formula, symmetry, method, remark, mixing energy relative to Rb₂In₃ and Rb₂Al₃ in the I4/mmm structure [meV per atom]
ordered Rb₂Al₂.₅In₀.₅, Imm2, TM, doubtful: it includes the strain energy of another functional's geometry, 14.76
ordered Rb₂Al₁.₅In₁.₅, Imm2, TM, doubtful: it includes the strain energy of another functional's geometry, 41.97